Q: What does PET-OMat-S (machine-learned potential) give for ZnAl2 (P-3m1, trigonal)?
A: The formation energy is 0.01 eV/atom.